First-principles data

According to PBEsol, LuRhCo [Imma, No. 74] ((001) biaxial strain, ε = -1.5%) has a maximum distance from Rh to its first-shell neighbors of 3.049 Å and a perpendicular strain ε⊥ along the (001) normal of 1.726 %.

According to PBE, RuRh [P2/m, No. 10] ((010) biaxial strain, ε = +0.75%) has a maximum distance from Rh to its first-shell neighbors of 2.778 Å and a perpendicular strain ε⊥ along the (010) normal of -0.473 %.

At the PBE level, LiAg3Rh2O6 [C2/m, No. 12] (under uniaxial strain of +3% in the [001] direction) shows a maximum distance from Rh to its first-shell neighbors of 2.011 Å and an average transverse strain of -1.183 %.